Calculated properties

| formula | system | functional | remark | 0 K thermochemical limit for the reaction [eV] |
|---|---|---|---|---|
| gas-phase EI fragmentation AlH$_2$Br + e⁻ → [AlHBr]⁺ + H + 2e⁻ | - | ωB97M-V//ωB97X-D3(BJ) | not checked against measurements | 10.79 |
| the gas-phase ion-pair formation e⁻ + Et2S2 → CH3CH2S⁺ (rearranged) + CH3CH2S⁻ + e⁻ | parent molecule: diethyl disulfide | ωB97M-V//ωB97X-D3(BJ) | not checked against measurements | 8.03 |
| electron ionization of gaseous W(C$_2$H$_4$)(CO)$_5$ with neutral loss of W(CO)$_5$ to leave C$_2$H$_4$⁺ and 2 free electrons | - | r²SCAN-D4//ωB97X-D3(BJ) | not checked against measurements | 11.61 |
| gas-phase dissociative ionization e⁻ + SnMeCl → SnMe⁺ + Cl + 2 e⁻ | - | PBE0-D3(BJ)//ωB97X-D3(BJ) | not checked against measurements | 10.76 |
| gas-phase dissociative electron attachment e⁻ + Al(NMe3) → Al⁻ + NMe3 | - | CCSD(T)//ωB97X-D3(BJ) | not checked against measurements | 0.23 |
| gas-phase ion-pair formation e⁻ + GaMe(OEt) → GaMe⁺ + OEt⁻ + e⁻ | - | ωB97M-V//ωB97X-D3(BJ) | not checked against measurements | 8.44 |
| gas-phase ion-pair formation e⁻ + InMe(NMe3) → InMe⁻ + NMe3⁺ + e⁻ | - | ωB97M-V//ωB97X-D3(BJ) | not checked against measurements | 8.09 |
| gas-phase EI fragmentation SnClI$_3$ + e⁻ → [SnClI$_2$]⁺ + I + 2e⁻ | - | B2GP-PLYP-D3(BJ)//ωB97X-D3(BJ) | not checked against measurements | 10.26 |